Simulation summary

- HfN/HfO₂ (2.6 nm)/SiO₂ (0.5 nm) with 1 C and 2 N in the oxygen plane, 3 Ga in the contact plane, and 3 C and 1 vacant site(s) in the second plane: PBEsol rigid separation ideal work of separation 6.35 J/m²
- type-B CoSi₂/Si interface with 1/3 ML P in plane 0 and a doping concentration of 3 × 10²⁰ cm⁻³: GGA-PBEsol ideal work of separation 2.83 J/m², Fermi-level depth (in the slab's own bands) 0.00 eV
- TiN on 2.4 nm HfO2 and 0.5 nm SiO2, oxygen plane with 2 C and 1 N: GGA-PBE ideal work of separation 8.23 J/m²
- high-k/metal gate stack of TiC over 1.8 nm HfO₂ over 0.7 nm SiO₂ with 1 N incorporated in the oxygen plane and 4 Hf in the contact plane: GGA-PBEsol ideal work of separation 5.43 J/m²
- MoC/2.2 nm HfO₂/1 nm SiO₂ gate stack (cap plane: 2 Y, contact plane: 4 Ti): GGA-PBE ideal work of separation 5.82 J/m²
- NiSi₂–Si junction (type A, Cu layer first, doping density N = 3 × 10²⁰ cm⁻³): GGA-PBEsol ideal work of separation 1.74 J/m²
- Zr₃Si₅ on silicon doped at 3 × 10²⁰ cm⁻³ with zinc occupying 1/3 of the sites in plane 1: GGA-PBEsol ideal work of separation 2.81 J/m², Fermi-level depth (in the slab's own bands) 0.00 eV